Simulation summary

## trigonal Mo2W2S5Te3 [P3m1, #156]
rVV10 results
calculated band gap: 0.00 eV

## rhombohedral HfCr2C2 [R-3m, #166], on the lattice of HfW2C2
r2SCAN meta-GGA results
density of states within about 0.2 eV of the Fermi level: 0.597 states/eV per atom
spin polarisation near the Fermi level: 0.16 %
largest spin moment on one atom: 2.602 μB